Computed values

bare W(110), reaction HfI4 → HfI3* + I* at a full inhibitor layer of (dimethylamino)trimethylsilane (bound by SiMe3(NMe2) → SiC5H14N* + ½ H2; 2.0 per nm²), 1.48 nm² cell, gas at 10 Pa by transition-state theory on optB88-vdW//r²SCAN+rVV10 (remark: not checked against measurements; from a constrained structure, not a true saddle; the inhibitors move aside, over an unknown barrier; the rate leaves out the wait in a deeper state, so may be far too fast; the top may be a constrained point on the way into the layer; with estimated vibrations) → log10 of the first-order rate constant for reaction of the adsorbed species, in s⁻¹, at 250 °C 11.2
amorphous SiO2 with 4.1 OH per nm², reaction [C4H12NSi]* + CoCp(CO)2 → [C4H12NSi]Co(C5H5)(CO)* + CO (CoCp(CO)2 = dicarbonyl(cyclopentadienyl)cobalt) at a full inhibitor layer of bis(dimethylamino)dimethylsilane (bound by SiMe2(NMe2)2 + H* → SiC4H12N* + C2H7N; 2.1 per nm²), less one molecule per cell,, 1.45 nm² cell by r²SCAN+rVV10 (remark: not checked against measurements; one patch of a glass that a learned potential made; the reference layer relaxed to a lower form; the slab has a lower form) → energy of the transition state with respect to the separated reactants 1.25 eV, surface reaction barrier starting from the adsorbed state 1.92 eV, ΔE_rxn (separated reactants → adsorbed products) 1.14 eV, ΔE_r for non-interacting reactants going to non-interacting products 1.31 eV
clean Ru(0001), trihydrido(trimethylamine)aluminium adsorbed on a full inhibitor layer of butanethiol (bound by BuSH → C4H9S* + ½ H2; 5.7 per nm²), lateral cell area: 1.57 nm² by transition-state theory on optB88-vdW//r²SCAN+rVV10 (remark: not checked against measurements; with estimated vibrations) → log10[k_des,mol (s⁻¹)] at 150 °C 12.6
a-HfO2 (6.7 OH/nm²), reaction HfCl4 → HfCl3* + Cl* at a full inhibitor layer of isopropanol (bound by iPrOH + OH* → C3H7O* + H2O; 5.0 per nm²), lateral cell area: 1.19 nm² by optB88-vdW//r²SCAN+rVV10 (remark: not checked against measurements; from a constrained structure, not a true saddle; one patch of a glass that a learned potential made) → energy of the transition state with respect to the separated reactants 0.68 eV, surface reaction barrier starting from the adsorbed state 1.29 eV, ΔE_TS = E_TS(with inhibitor) − E_TS(without inhibitor), best site on each surface 2.68 eV
bare TiN(100), reaction Ru(tmm)(CO)3 → Ru(tmm)(CO)2* + CO* (Ru(tmm)(CO)3 = tricarbonyl(trimethylenemethane)ruthenium) at a full inhibitor layer of acetone (bound by acetone → C3H5O* + ½ H2; 3.4 per nm²), 1.78 nm² cell by rev-vdW-DF2//r²SCAN+rVV10 (remark: not checked against measurements; from a constrained structure, not a true saddle; its electronic state is in doubt) → surface reaction barrier starting from the adsorbed state 1.50 eV